Computed values

glassy HfSiO4, reaction Si-O + NH3 → Si-NH2 + H-O of one molecule with one Si-O bond, at one 1.59 Å bond picked as typical, with the attacked Si bonded to 4 O, and the leaving O to 1 Si and 1 Hf at an angle of 157° to the bond / transition-state theory on r2SCAN+rVV10 (remark: not checked against measurements; a learned potential made the glass; other bonds change too; the search is unsure in glasses with a metal; the attacked bond doesn't fully break; a higher saddle may lie on the way; no tunnelling or back reaction) / log10 of the number of reactions per bond per second at 400 °C when equilibrated with the gas at 1 bar -10.9 / log10 of the number of reactions per bond per second at 900 °C when equilibrated with the gas at 1 bar -1.3
amorphous InGaZnO4, reaction Ga-O + H2O → Ga-OH + H-O of one molecule with one Ga-O bond, at one 1.84 Å bond picked as typical, with the attacked Ga bonded to 4 O, and the leaving O to 2 Ga and 1 Zn at angles of 115° and 122° to the bond / transition-state theory on r2SCAN+rVV10 (remark: not checked against measurements; a learned potential made the glass; other bonds change too; the search is unsure in glasses with a metal; the attacked bond doesn't fully break; a higher saddle may lie on the way; no tunnelling or back reaction) / log10 of the number of reactions per bond per second at 400 °C when equilibrated with the gas at 1 bar -6.8 / log10 of the number of reactions per bond per second at 900 °C when equilibrated with the gas at 1 bar -1.9